Task: estimate the PBEsol on HSE06 geometries result for Au on Al's site in wurtzite AlN (P63mc) (charge +1, spin 3/2, about C3v symmetry, nucleus: N with 4 Al at 1.87 to 1.90 Å, 4.8 Å from the atom with the most spin, mean of 6 alike).
Answer: isotropic part of the nitrogen-14 hyperfine tensor 0.62 MHz, ¹⁴N dipolar HFCC A_dip (A∥ = A_iso + 2A_dip) 0.64 MHz, ¹⁴N NQCC -0.06 MHz and atomic spin population (Voronoi partitioning) 0.034 electrons